Calculated properties

| formula | case | theory | magnitude of the imaginary vibrational frequency [1/cm] | Hirshfeld charge of the first reactant fragment [e] |
|---|---|---|---|---|
| transition state of the gas-phase reaction MoH2Cp2 + SiF(OSiH3)3 → MoH2CpF + Si(OSiH3)3(cyclo[CHCHCHCHCH]) | singlet path; second reactant: a molecular model of a fluoride; surface modeled: silica | ωB97X-D3(BJ) | 127 | 0.49 |
| the transition state of the gas-phase protolysis ScCl3 + CH3C(O)OH → Sc(CH3C(O)O)Cl2 + HCl | singlet path | ωB97X-D3(BJ) | 298 | -0.01 |